Computed values

IrPt2Ge4 (C2/m) by GGA-PBEsol -> formation energy -0.40 eV/atom
Sr2Pd2Ag (Immm) by GGA-PBEsol -> formation energy -0.51 eV/atom
Ag4CuIn5 (No. 156) by optB88-vdW (remark: doubtful: it includes the strain energy of another functional's geometry) -> formation energy 0.12 eV/atom
CsKInBi (R3m) by RPA@r2SCAN (remark: doubtful: it includes the strain energy of another functional's geometry) -> formation energy -0.24 eV/atom